Simulation summary

r2SCAN+rVV10 predicts that bis(tert-butylimido)bis(dimethylamido)molybdenum adsorbed on a full inhibitor layer of bis(dimethylamino)dimethylsilane (bound by SiMe2(NMe2)2 + H* → SiC4H12N* + C2H7N; 2.1 per nm²) on amorphous SiO2 with 4.1×10¹⁴ OH/cm² (1.45 nm² of surface per supercell) (remark: not checked against measurements; one patch of a glass that a learned potential made; the slab has a lower form) has a non-dissociative adsorption energy (negative if bound) of -0.79 eV.